Simulation summary

Task: estimate the r2SCAN on r2SCAN+rVV10 geometries result for a surface Ti atom (bonded to 5 N, and to Br of the adsorbate; level with the adsorbate-free surface's top heavy atom; one of 4 alike) beside intact adsorbed SiBr4 on clean TiN(100) surface (surface coverage 0.86 nm⁻²) (remark: partly dissociated, with a bond stretched by over 18%; at best metastable, as a reacted form is lower).
Answer: Bader charge of Ti (ground state) 1.84 e and Bader charge of Ti (with the core hole, counting its charge) 1.46 e